Computed values

| crystal | system | functional | remark | result |
|---|---|---|---|---|
| isolated neutral Mg–Ta diatomic system | lowest electronic state found, relative to the separate atoms | scalar-relativistic ωB97M-V | not checked against measurements; lacks spin-orbit coupling, which matters here | interaction energy (2.6 Å apart) 0.102 eV |
| isolated neutral Mg–Bi diatomic system | lowest electronic state found, relative to the separate atoms | scalar-relativistic r2SCAN | not checked against measurements | interaction energy (0.6 Å apart) 851.0 eV; interaction energy (0.7 Å apart) 515.1 eV; interaction energy (0.8 Å apart) 325.6 eV; interaction energy (0.9 Å apart) 206.6 eV |
| isolated neutral Y–Ta diatomic system | lowest electronic state found, relative to the separate atoms | scalar-relativistic r2SCAN | not checked against measurements | interaction energy (0.35 Å apart) 9612.1 eV; interaction energy (0.4 Å apart) 6592.0 eV; interaction energy (0.45 Å apart) 4642.4 eV; interaction energy (0.5 Å apart) 3294.9 eV; interaction energy (0.6 Å apart) 1721.0 eV; interaction energy (0.7 Å apart) 974.8 eV |
| isolated neutral Mg–Se diatomic system | lowest electronic state found, relative to the separate atoms | scalar-relativistic r2SCAN | not checked against measurements | interaction energy (1.8 Å apart) 0.358 eV; interaction energy (2 Å apart) -1.541 eV; interaction energy (2.2 Å apart) -2.092 eV |
| isolated neutral V–Sb diatomic system | lowest electronic state found, relative to the separate atoms | scalar-relativistic PBE0 | not checked against measurements | interaction energy (1.2 Å apart) 73.30 eV; interaction energy (1.3 Å apart) 48.07 eV; interaction energy (1.4 Å apart) 31.45 eV; interaction energy (1.5 Å apart) 20.32 eV; interaction energy (1.6 Å apart) 12.95 eV; interaction energy (1.8 Å apart) 4.603 eV |
| an isolated pair of neutral P and Cd atoms | lowest electronic state found, relative to the separate atoms | scalar-relativistic r2SCAN | not checked against measurements | interaction energy (2 Å apart) 0.988 eV; interaction energy (2.2 Å apart) 0.143 eV; interaction energy (2.4 Å apart) -0.332 eV; interaction energy (2.6 Å apart) -0.444 eV |
| isolated neutral N–Re diatomic system | lowest electronic state found, relative to the separate atoms | scalar-relativistic PBE0 | not checked against measurements | interaction energy (0.2 Å apart) 8253.6 eV; interaction energy (0.25 Å apart) 5049.3 eV; interaction energy (0.3 Å apart) 3287.1 eV; interaction energy (0.35 Å apart) 2203.5 eV; interaction energy (0.4 Å apart) 1517.6 eV; interaction energy (0.45 Å apart) 1076.0 eV |
| isolated neutral He–Al diatomic system | lowest electronic state found, relative to the separate atoms | scalar-relativistic MP2 | not checked against measurements | interaction energy (2 Å apart) 0.505 eV; interaction energy (2.2 Å apart) 0.298 eV; interaction energy (2.4 Å apart) 0.168 eV; interaction energy (2.6 Å apart) 0.090 eV; interaction energy (2.8 Å apart) 0.045 eV |
| isolated neutral Al–Te diatomic system | lowest electronic state found, relative to the separate atoms | scalar-relativistic MP2 | not checked against measurements | interaction energy (2 Å apart) -1.811 eV; interaction energy (2.2 Å apart) -3.045 eV |
| isolated neutral B–P diatomic system | lowest electronic state found, relative to the separate atoms | scalar-relativistic LDA | not checked against measurements | interaction energy (0.7 Å apart) 79.79 eV; interaction energy (0.8 Å apart) 51.54 eV; interaction energy (0.9 Å apart) 33.01 eV; interaction energy (1 Å apart) 19.74 eV; interaction energy (1.1 Å apart) 10.30 eV; interaction energy (1.2 Å apart) 3.952 eV |
| isolated neutral N–Ti diatomic system | lowest electronic state found, relative to the separate atoms | scalar-relativistic ωB97M-V | not checked against measurements | interaction energy (0.35 Å apart) 963.8 eV; interaction energy (0.4 Å apart) 698.7 eV; interaction energy (0.45 Å apart) 519.9 eV; interaction energy (0.5 Å apart) 388.0 eV; interaction energy (0.6 Å apart) 211.7 eV; interaction energy (0.7 Å apart) 115.0 eV |
| isolated neutral K–Pd diatomic system | lowest electronic state found, relative to the separate atoms | scalar-relativistic Hartree-Fock | not checked against measurements | interaction energy (2 Å apart) 1.988 eV; interaction energy (2.2 Å apart) 0.902 eV |
| isolated neutral O–O atom pair | lowest electronic state found, relative to the separate atoms | scalar-relativistic PBE0 | not checked against measurements | interaction energy (0.07 Å apart) 8410.3 eV; interaction energy (0.1 Å apart) 5021.1 eV; interaction energy (0.125 Å apart) 3523.2 eV; interaction energy (0.15 Å apart) 2581.5 eV; interaction energy (0.2 Å apart) 1524.2 eV; interaction energy (0.25 Å apart) 993.7 eV |
| an isolated pair of neutral Ga and Ir atoms | lowest electronic state found, relative to the separate atoms | scalar-relativistic ωB97M-V | not checked against measurements | interaction energy (0.35 Å apart) 8264.0 eV; interaction energy (0.4 Å apart) 5623.3 eV; interaction energy (0.45 Å apart) 3959.5 eV; interaction energy (0.5 Å apart) 2844.6 eV; interaction energy (0.6 Å apart) 1489.7 eV; interaction energy (0.7 Å apart) 815.5 eV |
| an isolated pair of neutral Tc and Ag atoms | lowest electronic state found, relative to the separate atoms | scalar-relativistic CCSD(T) | not checked against measurements | interaction energy (0.4 Å apart) 5561.9 eV; interaction energy (0.5 Å apart) 2910.5 eV; interaction energy (0.6 Å apart) 1667.3 eV; interaction energy (0.7 Å apart) 974.2 eV; interaction energy (0.8 Å apart) 564.9 eV; interaction energy (0.9 Å apart) 335.8 eV |
| isolated neutral F–Xe diatomic system | lowest electronic state found, relative to the separate atoms | scalar-relativistic MP2 | not checked against measurements | interaction energy (1.8 Å apart) 1.082 eV; interaction energy (2 Å apart) 0.147 eV; interaction energy (2.2 Å apart) 0.102 eV |